DFT results

CoIn₆ [P4/mmm, no. 123] (+1% uniaxial strain along [100]) was studied in PET-OMat-S (machine-learned potential), where its mean atomic volume equals 24 A^3/atom. Mg₂C₃ [C2/m, no. 12] was studied in PBEsol, where its mean atomic volume equals 11 A^3/atom.